crystal & space group & case & theory & remark & specific surface energy [J/m^2] \\
\hline
HoGa2 (holmium digallide) & P6/mmm & (11-22) surface & r2SCAN meta-GGA & - & 1.28 \\
Cu2CdSiS4 & Pmc21 & (230) surface & r2SCAN meta-GGA & perhaps lowered by a distortion & 0.52 \\
TlNbI3Br2Cl & P1 & (1-10) surface & r²SCAN+rVV10 & - & 0.16 \\
Li2GaC3 & P-3m1 & (0001) surface & r2SCAN meta-GGA & - & 0.14 \\
HfNb4Mo & P4/mmm & (101) surface & DFT (PBEsol) & - & 2.48 \\
CdBe4Te5 & P-4m2 & (101) surface & r²SCAN+rVV10 & may be polar & 0.57 \\
ScPtCd & Cmcm & (001) surface & r2SCAN meta-GGA & - & 1.19 \\
NaAg3In4S8 & R-3m & (11-23) surface & r2SCAN meta-GGA & perhaps lowered by a distortion & 0.51 \\
GdTaO3 & P21 & (011) surface & r2SCAN meta-GGA & may be polar & 1.56 \\
Rh6Sn5Bi & P31m & (10-10) surface & r2SCAN meta-GGA & - & 1.31 \\
SnAs2 & Pnnm & (010) surface & r2SCAN meta-GGA & - & 0.29 \\
KMoOCl5 & C2/m & (20-3) surface & r²SCAN+rVV10 & - & 0.11 \\